Q: What does PBEsol give for Ga substituting for Be in NaBeSb [P63/mmc] (under -1.6% of biaxial strain in the (0001) plane, 1 in 8) (remark: doubtful)?
A: The total spin moment ms of the cell is 0.276 μ_B and the highest spin magnetic moment among all atomic sites is 0.034 μ_B.

Task: estimate the PBE+D3 result for a neutral N interstitial in β-Si3N4 [P63/m] (28-atom cell).
Answer: total spin moment ms of the cell 1 μ_B and highest spin magnetic moment among all atomic sites 0.200 μ_B